DFT results

| crystal | space group | system | method | lowest zone-centre optic mode frequency (negative when imaginary) [cm⁻¹] |
|---|---|---|---|---|
| CuCo3NbTa | R3m, rhombohedral | -1.5% biaxial strain in the (0001) plane | PBEsol | -85.62 |